Calculations on Co2LiSi (Fm-3m) (on the lattice of Co2FeSi) with PET-OMat-S (machine-learned potential) yield a G_VRH of 88.94 GPa, an E_VRH of 212.6 GPa, a C11 of 222.8 GPa, a C12 of 63.03 GPa, a C44 of 95.53 GPa and a Poisson's ratio from the Hill-averaged bulk and shear moduli of 0.195. With MACE-MPA-0 (machine-learned potential), we obtain for Ba₂NiAg₃Si₂ (P3m1) (same cell size and shape as Ba₂NiCu₃Si₂) a G_VRH of 25.41 GPa, an E_VRH of 69.33 GPa, a C11 of 142.8 GPa, a C12 of 74.31 GPa, a C13 of 66.72 GPa and a C33 of 91.41 GPa. With PBEsol, we obtain for post-perovskite CaPtO₃ a G_VRH of 75.18 GPa, an E_VRH of 196.0 GPa, a Poisson's ratio from the Hill-averaged bulk and shear moduli of 0.303, an isotropic aggregate V_P of 5.665 km/s and a v_t (polycrystal) of 3.010 km/s. With MACE-MPA-0 (machine-learned potential), we obtain for AgInTeSe (Pc) (50% unlike-species pairs, P1 ordering) a G_VRH of 11.70 GPa, an E_VRH of 31.79 GPa, a frequency of the highest optical mode at Γ in the computed cell of 177.9 cm⁻¹, an energy relative to the ordered I212121 structure of 3.580 meV atom⁻¹, a Poisson's ratio from the Hill-averaged bulk and shear moduli of 0.359 and an isotropic aggregate V_P of 3.094 km/s.